First-principles data

LiMnF4 [P21/c] was studied in DFT-HSE06, where its computed band gap equals 3.95 eV.
Within MS-B86bl, Fe3As [Pm-3m] is found to have a computed band gap of 0.00 eV.
Within DFT-HSE06, the Zr2Si(10-10) surface [P-62m] (6.3 Å thick layer) is found to have a computed band gap of 0.00 eV. In the lab, bulk Zr2Si (tetragonal, I4/mcm) shows a band gap of 0 eV (metallic, no gap).
the La3In2Ga2(010) surface [C2/m] (10.4 Å thick layer) was studied in DFT-HSE06, where its computed band gap equals 0.00 eV.
Within DFT-HSE06, the Sr3Cu2Ga7(100) surface [C2/m] (13.7 Å thick layer) is found to have a computed band gap of 0.00 eV.
A film, in (110) orientation, of ScAg8Zn2 (thickness ≈ 8 Å, indices referred to the ordered cell, Cu substituted for the outermost Ag) was studied in DFT-HSE06, where its computed band gap equals 0.00 eV.
Hf3NiO [Cmcm] was studied in HSEsol, where its computed band gap equals 0.00 eV.
Within DFT-HSE06, a (100) film of Fr2SnI4 (about 12 Å thick (on the ordered crystal's own axes), with Cl for the outermost I) is found to have a computed band gap of 2.20 eV.
Within DFT-PBEsol, BaZn2Sb2 [P4/nmm] is found to have a computed band gap of 0.00 eV.
Ag2AlGaCl2Br6 [P1] was studied in DFT-HSE06, where its computed band gap equals 4.43 eV.
the BeCu2Br4(100) surface [I-42m] (14.0 Å thick layer) was studied in DFT-HSE06, where its computed band gap equals 3.84 eV.
Within DFT-HSE06, Hf2CoSi2 [C2/m] is found to have a computed band gap of 0.00 eV.
Within HISS+SOC, the La2Ni2O5(110) surface [P42/m] (9.3 Å thick layer) is found to have a computed band gap of 2.78 eV.
A sheet of WReS3Se [Cm] (1 layer) was studied in HISS+SOC, where its computed band gap equals 0.00 eV.
Within HSEsol, a sheet of SbS2 [C2/m] (4 layers) is found to have a computed band gap of 1.64 eV.
The (10-10) surface of YNi2CuGa4 [R-3m] (4.7 Å film) was studied in DFT-HSE06, where its computed band gap equals 0.00 eV.
Within DFT-r2SCAN, the (101) surface of La2Ta2O5Se2 [I4/mmm] (12.0 Å film) is found to have a computed band gap of 0.00 eV.
Within HSE06+D3(BJ), a freestanding sheet of ordered Hf0.5Zr0.5S1.75Se0.25 [Cm] (thickness of 2 layers) is found to have a computed band gap of 1.72 eV.
Within HISS, the CsClF(110) surface [I4/mmm] (6.0 Å thick layer) is found to have a computed band gap of 5.88 eV.
Within DFT-r2SCAN, TiNb3C3 [R3m] is found to have a computed band gap of 0.00 eV.
Within PBEsol+DMFT, the MnP-type VS(110) surface (5.5 Å thick layer) is found to have a computed band gap of 0.00 eV.
Within DFT-r2SCAN, a film, in (001) orientation, of CrPd4 (thickness ~8 Å, Mo replacing the outermost Cr atoms) (remark: doubtful) is found to have a computed band gap of 0.00 eV.
Within HSE06@PBE, B1 NaCl is found to have a computed band gap of 6.47 eV. In experiments on it, the band gap is 8.6 eV (NaCl structure).
Cr3Si [Pm-3n] was studied in MS1, where its computed band gap equals 0.00 eV. Experiment gives it a band gap of 0 eV (A15, metallic, no gap).
The (100) surface of ScNi2Ge2 [I4/mmm] (3.9 Å film) was studied in PBEsol+DMFT, where its computed band gap equals 0.00 eV.
The (001) surface of WSi2O6 [C2/c] (4.8 Å film) was studied in DFT-r2SCAN (remark: doubtful: the gap is so narrow that the bands may be crossed or inverted), where its computed band gap equals 0.11 eV.
Within HISS, the (010) surface of Cs2WO2F4 [C2/m] (6.1 Å film) is found to have a computed band gap of 5.31 eV.
Hf3TiMn3Ir [Pmmm] was studied in DFT-PBEsol, where its computed band gap equals 0.00 eV.
Within r²SCAN0, MgHgPbGeAs4 [C2] (remark: doubtful: the run may have ended in a false, metastable or unconverged electronic or spin state) is found to have a computed band gap of 0.32 eV.
A film, in (101) orientation, of Mg2HfZn3 (t_film ≈ 12 Å, surface ∥ parent {310}_cubic, outermost Mg → In) was studied in DFT-HSE06, where its computed band gap equals 0.00 eV.
Within optB86b-vdW, the Sc3BiTe2(001) surface [Immm] (6.2 Å thick layer) is found to have a computed band gap of 0.00 eV.
The (11-20) surface of Ti2Ni3Si4 [P-3m1] (5.7 Å film) was studied in HSE12s, where its computed band gap equals 0.00 eV.